First-principles data

PBE0 predicts that orthorhombic Ge1 Li1 N1 O1 [Pca2$_1$] has an atomic volume of 10.9 Å3/atom. r2SCAN with independent particles and r2SCAN's gap predicts that LiAgSr2O4 [P4/mmm] has an ε$_∞$ (IPA) of 5.30 and a polarization anisotropy of the absorption onset of 2.16 eV. HSE06 predicts that tetragonal Na1 P1 Zn1 [P4/nmm] has a calculated minimum vertical gap between the valence and conduction bands of 1.77 eV. vdW-DF-cx predicts that orthorhombic Ag1 Au2 Br3 [Cmme] has an E$_f$ of -0.13 eV per atom. r2SCAN predicts that tetragonal Al1 Li1 Ru2 Sc4 [P4/mmm] has a calculated band gap of 0.00 eV. r2SCAN predicts that tetragonal Ag1 Ge1 In1 S4 [I$\bar{4}$] has a calculated band gap of 1.90 eV. r2SCAN+rVV10 predicts that K2AuBi [Cmcm] has an E$_f$ of -0.49 eV per atom. PBEsol, at 300 K with vibrations predicts that cubic In1 O1 Sc3 [Pm$\bar{3}$m] has a V(300 K) from PBEsol including phonons of 17.18 Å3/atom. HSE06+D3 predicts that tetragonal ordered Sr$_{0.75}$Ca$_{0.25}$HBr [P4mm] has a magnetic moment per atom of 0.00 μB per atom. r2SCAN+rVV10, from the Fermi surface predicts that orthorhombic ordered Na$_{0.5}$Li$_{0.5}$Te [Pmma] has a directionally averaged Drude plasma energy of 5.39 eV. r2SCAN gives monoclinic Ca1 H1 O4 Ta1 [Pc] a magnetic moment per atom of 0.00 μB per atom. r2SCAN+rVV10 gives Ba2NiPtO6 [P-3m1] an atomic volume of 14.0 Å3/atom. optB86b-vdW gives monoclinic F6 N1 O2 P1 [C2/m] an E$_f$ of -1.90 eV per atom. vdW-DF3-opt2 predicts that monoclinic Cl1 Rh1 Te1 [C2/m] has an atomic volume of 22.9 Å3/atom. DD-r2SCANH with spin-orbit coupling gives rhombohedral CsTaO$_3$ (cesium tantalate) [R3m] a calculated band gap of 5.36 eV. r2SCAN predicts that tetragonal B2 C2 Y1 [P4/mbm] has a logarithmic moment ω$_{log}$ of the Eliashberg spectral function at the r2SCAN level of 39.1 meV, a λ$_L$ (clean limit, r2SCAN) of 46 nm, a r2SCAN superconducting coherence length in the clean limit of 262 nm, a superconducting gap variation over the Fermi surface (r2SCAN) of 31 % and a λ$_{ep}$⟨(ħω)²⟩ with the r²SCAN functional of 1471 meV². r2SCAN predicts that Ra2SnO4 [I4/mmm] has an effective hole mass m$_h$* along the direction of largest mass of 2.02 m₀, an energy separation between the highest and second-highest valence bands at the VBM k-point of 0.78 eV, a minimum energy separation to the next conduction band for states near the CBM of 1.48 eV, a minimum splitting between the top two valence bands near the VBM of 0.36 eV, an energy separation between the CBM and the opposite-spin conduction band edge of 0.00 eV and an absolute VBM offset between spin channels of 0.00 eV. r2SCAN gives CsGa(SeO3)2 [R-3m] a calculated band gap of 4.33 eV. rev-vdW-DF2 predicts that tetragonal Al1 Cu1 Ge1 S4 [I$\bar{4}$] has a magnetic moment per atom of 0.00 μB per atom. r2SCAN predicts that monoclinic La1 Li1 O2 [P2$_1$/c] has a magnetic moment per atom of 0.00 μB per atom. r2SCAN gives L10 NiPd [P4/mmm] a density of 10.63 g/cm^3, an energy above the convex hull of competing phases of 50 meV/atom, a cohesive energy (E$_{coh}$) of 4.34 eV per atom and an electronic density of states at the Fermi level N(E$_F$) of 1.29 per eV per atom. PBE predicts that trigonal Au1 C6 Na2 [P$\bar{3}$m1] (wavelength: 633, thickness: 10) has a lowest principal plasma energy of 1.91 eV, a width of the transparency window above the lowest plasmon of 0.57 eV, a spectral reflectance at 633 nm of 5 %, a plasmonic figure of merit −ε′/ε″ at 633 nm of 0.00, a lightness in CIE L*a*b* colour space of 42 and an a* value of -2. Boltzmann equation in PET-MAD, on a structure that the potential relaxed and DFT didn't predicts that orthorhombic As2 Ba2 Cd1 [Cmc2$_1$] (temperature: 300) has an off-diagonal fraction κ$_{OD}$/κ$_L$ at 300 K (phonon Boltzmann transport, MLFF) of 10 %, a Γ$_{4ph}$/Γ$_{total}$ of heat-carrying modes (300 K, BTE, ML potential) of 7 % and a Λ at κ$_{cum}$/κ$_L$ = 0.5 (MLP-based phonon BTE, 300 K) of 21.5 nm. r2SCAN gives tetragonal B3 La1 Mg1 Si1 [P4/mmm] a resistivity ρ at 300 K of 13.6 μΩ cm.